{"compound": "Pt2RhNi9", "space_group": "P4/mmm", "method": "r²SCAN", "Fermi-level density of states g(EF) in the presence of SOC [per eV per atom]": 1.22, "cohesion energy calculated with SO coupling [eV per atom]": 4.77}
{"compound": "rubidium hexafluoroscandate", "space_group": "Fm-3m", "method": "r²SCAN", "atomic volume [Å³/atom]": 19.8}
{"compound": "Zn4Ag2Ba", "space_group": "I4/mmm", "method": "r²SCAN", "color coordinate L*": 82, "color coordinate a*": -1, "b*": -5, "CIELAB chroma C*": 5}
{"compound": "Ni2(SO4)3", "space_group": "R-3", "method": "HSE06", "max abs(m) in Ni atomic spheres [μ_B]": 1.80, "max abs(m) in O atomic spheres [μ_B]": 0.17}
{"compound": "Cu4TeSe2S", "space_group": "I-4", "method": "HSE06", "computed E_gap [eV]": 0.00}
{"compound": "GdYbAg2", "space_group": "Fm-3m", "method": "r²SCAN", "reflectance at a wavelength of 450 nm [%]": 49, "reflectance at a wavelength of 550 nm [%]": 42, "reflectance at a wavelength of 633 nm [%]": 60, "reflectance at a wavelength of 650 nm [%]": 63}
{"compound": "BaZn3(BO3)2F2", "space_group": "P-3", "method": "r²SCAN", "Bader partial charge averaged over Ba sites [e]": 1.72, "Bader partial charge averaged over Zn sites [e]": 1.37, "Bader partial charge averaged over B sites [e]": 2.41, "Bader partial charge averaged over O sites [e]": -1.50, "Bader partial charge averaged over F sites [e]": -0.82}
{"compound": "caesium hexafluoroantimonate", "space_group": "R-3", "method": "r²SCAN", "Cs 5p PDOS per atom integrated over occupied states": 6.0, "centroid of the occupied Cs 5p PDOS (E_VBM = 0) [eV]": -3.01, "Sb 5s PDOS per atom integrated over occupied states": 0.6, "centroid of the occupied Sb 5s PDOS (E_VBM = 0) [eV]": -6.37, "Sb 5p PDOS per atom integrated over occupied states": 0.8, "centroid of the occupied Sb 5p PDOS (E_VBM = 0) [eV]": -3.20}